Simulation summary

Calculations on the CsGaF$_{3}$ (111) surface (Fm$\bar{3}$m) with r²SCAN+rVV10 yield an ionization potential (IP) of 5.67 eV. With r²SCAN, we obtain for ReOs$_{3}$Ir$_{3}$ (P6$_{3}$/m) a shear modulus of 229 GPa and an E of 579 GPa. Calculations on Ru$_{3}$Pt (R$\bar{3}$m) with r²SCAN yield a volume of 14.0 Å^3/atom. Calculations on BaLaMgSbO$_{6}$ (Pc) with r²SCAN yield a shear modulus of 77 GPa and an E of 194 GPa. Calculations on the Ba$_{2}$AlNbO$_{6}$ (01$\bar{1}$8) surface (R$\bar{3}$m) with r²SCAN (remark: may be polar) yield a surface energy of 2.00 J/m^2. With the study of doping limits (r²SCAN, against HSE06's band edges), we obtain for Cs$_{2}$TlBiO$_{3}$ (P2$_{1}$3) an n-type doping limit below the conduction band minimum of 0.32 eV. With r²SCAN+rVV10, we obtain for NaAlTe$_{2}$ (Pna2$_{1}$) a magnetic moment of 0.00 μB per atom. With r²SCAN, we obtain for InNbMo2O6 (P-1) a mass density of 5.47 g cm⁻³, an E$_{hull}$ (compound itself excluded from the hull) of 203 meV per atom, a cohesion energy of 5.65 eV/atom and a D(E$_{F}$) of 0.21 per eV per atom. Calculations on Ta$_{3}$Co$_{4}$Zn (Im$\bar{3}$m) with r²SCAN yield an E$_{f}$ of -0.12 eV/atom. With r²SCAN, we obtain for TiNi$_{12}$Zn$_{3}$ (Im$\bar{3}$m) a volume of 11.1 Å^3/atom. Calculations on Ca$_{2}$VO$_{4}$ (Pbam) with HSE yield a computed minimum direct band gap of 3.30 eV, a mass density of 3.91 g cm⁻³ and an E$_{hull}$ (compound itself excluded from the hull) of 36 meV per atom. Calculations on TiGe$_{3}$O$_{8}$ (P2$_{1}$/c) with r²SCAN yield a compression modulus of 247 GPa. Calculations on CoFe$_{4}$Te$_{4}$ (Pmm2) with r²SCAN yield a volume of 22.2 Å^3/atom. With r²SCAN, we obtain for Hf$_{3}$Pd$_{4}$As$_{4}$ (Pm) a mass density of 10.61 g cm⁻³, an E$_{hull}$ (compound itself excluded from the hull) of -14 meV per atom, a cohesion energy of 5.12 eV/atom and a D(E$_{F}$) of 0.08 per eV per atom. Calculations on Nd$_{4}$TeSe$_{5}$ (I$\bar{4}$) with r²SCAN yield a volume of 27.7 Å^3/atom. With r²SCANh, we obtain for CaLa$_{15}$ThIr$_{15}$O$_{48}$ (P1) a computed E$_{gap}$ of 1.97 eV.